Simulation summary

According to DFT-PBEsol, TiTaNi2Si4 (Pmm2) has an electronic density of states near the Fermi level (within about 0.4 eV) of 0.614 states/eV per atom, an arithmetic mean of the Voigt and Reuss shear moduli of 76.28 GPa, an E_VRH of 198.9 GPa, a highest Γ-point phonon frequency of the simulation cell of 397.4 cm^-1, a Poisson's ratio (Voigt–Reuss–Hill average) of 0.304 and an isotropic aggregate VP of 6.117 km s⁻¹. At the PBEsol+SOC level, Ca2 Ni1 O4 (Fd-3m) shows a net magnetic moment μ of 0.6 μB per atom. According to hybrid DFT (HSE06), MgAg2SnTeSe3 (Cm) has a crystallographic density Dx of 5.176 g/cm³, a mean NN distance of 2.611 Å, a length of lattice vector a of 8.652 Å, a length of lattice vector b of 8.495 Å, a c-axis length of 7.640 Å and a conventional-cell β of 124.3 °. According to hybrid DFT (HSE06), the (101) surface of Tl2MnCl2Br4 (I4/mmm) (5.7 Å film) has a largest atomic spin magnetic moment of 3.403 μB. According to DFT-PBEsol, a neutral vacancy on the hafnium sublattice (V_Hf) in Al1 Fe4 Hf1 (F-43m) (simulation box of 24 atoms) has an average nearest-neighbor outward relaxation at the defect site of -0.045 Å and a maximum host-atom displacement of 0.215 Å. At the DFT (r2SCAN) level, the (11-20) surface of CsMnInCl6 (P312) (13.1 Å film) shows an electron affinity (EA) of 3.8 eV. At the DFT (r2SCAN) level, a substitutional carbon impurity at the oxygen site (C_O) in Ba1 K1 O6 Ta2 (I4/mmm) (sublattice concentration 1/18) shows an electronic density of states near the Fermi level (within about 0.4 eV) of 0.115 states/eV per atom. According to r2SCAN+rVV10, a sheet of InGaSe3 (Cmc21) (2 layers) has an electron effective mass of 0.19 mₑ. According to SG4, a substitutional hafnium impurity at the titanium site (Hf_Ti) (site 2 of 2) in Ca3 La1 O12 Ti4 (Pm) (sublattice concentration 1/8) (remark: doubtful: it includes the strain energy of another functional's geometry) has a substitution energy E_sub of -0.7 eV. According to DFT-PBEsol, a (100) film of PdCuGa (about 8 Å thick, with Li for the outermost Cu) has a mean NN distance of 2.558 Å, a thickness t measured between outermost atomic centres of 7.032 Å and a nearest-neighbor distance between a substituted site and the rest of the film of 2.681 Å. According to r2SCAN+SOC, Ag1 Ca1 Pd1 Zn1(11-20) (R3m) (film thickness 6.6 Å) has an electronic density of states near the Fermi level (within about 0.2 eV) of 0.378 states/eV per atom. At the rVV10 level, a 2D sheet of Se2 Zr1 (R-3m) (1 ML) shows a hole effective mass (harmonic mean over directions) of 0.182 mₑ. According to PBEsol+DMFT, a substitutional chromium impurity at the copper site (Cr_Cu) (site 1 of 2) in monoclinic Cu2SiS3 (Cc) (8.33% Cr doping) has a max. long-lived d moment (PM state) of 4.668 μB and a maximum instantaneous local moment of a d shell of 4.705 μB. At the DFT (LDA) level, a (10-10) film of RuZn2Si (about 10 Å thick (on the ordered crystal's own axes), with Co for the outermost Ru) (remark: doubtful) shows an electronic density of states near the Fermi level (within about 0.2 eV) of 0.431 states/eV per atom. According to PET-MAD-S 1.6+D3(BJ) (machine-learned potential), ordered MgS0.75Te0.25 (P-4m2) has an average volume per atom of 25 A^3/atom. At the SCAN+rVV10 level, ordered Bi2Te0.5Se1.5S (Cm) (remark: doubtful: it includes the strain energy of another functional's geometry) shows a formation energy from the elements of -0.3 eV/atom. According to DFT (r2SCAN), Cd1 Pb2 S5 Sn2 (R-3m) has a formation energy from the elements of -0.6 eV/atom. According to HSEsol+SOC, the (010) surface of CaTi2WO8 (C2/m) (9.6 Å film) has a calculated Eg of 3.2 eV. At the DFT-PBEsol level, Mo4 Ta5 V1(110) (P4/mmm) (film thickness 6.8 Å) shows an E_surf of 3.0 J/m². At the DFT-PBEsol level, the (010) surface of InAlBP3 (Imm2) (3.7 Å film) shows a calculated Eg^dir of 0.867 eV. At the r2SCAN+D3(BJ)-ATM level, a substitutional scandium impurity at the zirconium site (Sc_Zr) in B2 Zr1 (P-3m1) (sublattice concentration 1/18) shows an electronic density of states near the Fermi level (within about 0.4 eV) of 0.075 states/eV per atom. According to DFT-PBEsol, Ga5 Na1 S9 (P1) (closely spaced dopants) has a defect–defect interaction energy (negative if attractive) of 0.508 eV. At the DFT (LDA) level, a substitutional palladium impurity at the cobalt site (Pd_Co) (site 2 of 2) in Al6 Co2 Ni3 Rh1 (Amm2) (sublattice concentration 1/4) (remark: doubtful) shows a total magnetization of the cell of 0.669 μB. According to hybrid DFT (HSE06), Co1 Cs3 H6(110) (Fm-3m) (film thickness 6.2 Å) has an IP of 3.5 eV. At the r2SCAN+rVV10 level, Te2 V1 (R3m) shows an electronic density of states near the Fermi level (within about 0.2 eV) of 0.230 states/eV per atom, an average Fermi velocity of 1.882 10⁵ m/s, a spin polarisation of the electronic states near the Fermi level of 72.05 % and a largest atomic spin magnetic moment of 1.247 μB. According to MS-PBEl, ordered Na0.5Li0.5Ag2Cl3 (Cmmm) has an electron effective mass of 0.35 mₑ. At the hybrid DFT (HSE06) level, a neutral Ga vacancy (site 6 of 7) in Ga7N2P3As2 (P1) (28-atom cell) (remark: doubtful) shows a total magnetization of the cell of 1 μB. According to DFT (LDA), Al2 Ca3 O6(101) (I4/mmm) (film thickness 3.6 Å) has an electron affinity (EA) of 2.7 eV. At the r2SCAN+D3(BJ) level, a neutral Bi interstitial in ZnBi2O6 (P-31m) (27-atom cell, from the pure elements) (remark: doubtful: the cells may differ in a second way, such as a distortion that only some of them made, so their differences needn't come from the stated change) shows a formation enthalpy of -3.2 eV. According to DFT (LDA), Al2 As2 In1 N1 (Cm) has an electronic density of states near the Fermi level (within about 0.4 eV) of 0.090 states/eV per atom. At the DFT-PBEsol level, Ag4 Au3(010) (Immm) (film thickness 10.2 Å) shows an electronic density of states near the Fermi level (within about 0.2 eV) of 0.295 states/eV per atom. According to DFT (r2SCAN), ordered CoSi0.5Ge0.5 (Cm) has an electronic density of states near the Fermi level (within about 0.4 eV) of 0.570 states/eV per atom and an enthalpy of mixing ΔH_mix from the C2/m end members CoGe and CoSi of 20.93 meV/atom.